diamond cubic Si (Fd-3m), interstitial Os, charge 0, spin 1, about Td symmetry, nucleus: Si with 4 Si at 2.35 to 2.36 Å, 4.51 Å from the atom with the most spin, mean of 12 alike by HSE06 => atomic spin population (Voronoi partitioning) 0.015 electrons, local s-channel spin population (PAW-sphere projection) 0.003 electrons, l = 1 component of the spin population in the atom's PAW sphere 0.005 electrons